According to r²SCAN, Ti substituting for Nb in NbWMo (space group P3m1) (1 in 9) has a unit-cell edge length a of 4.514 Å, a c-axis lattice parameter of 2.773 Å, an average bond length at the dopant site (8 nearest neighbors) of 2.771 Å and a relative variation of the volume per atom of -0.489 %.
According to r2SCAN+D3(BJ), As substituting for Se (site 1 of 3) in NbMoSe3Te (space group P3m1) (1 in 12) has a unit-cell edge length a of 3.443 Å, a c-axis lattice parameter of 13.01 Å, an average bond length at the dopant site (3 nearest neighbors) of 2.542 Å and a relative variation of the volume per atom of -0.836 %.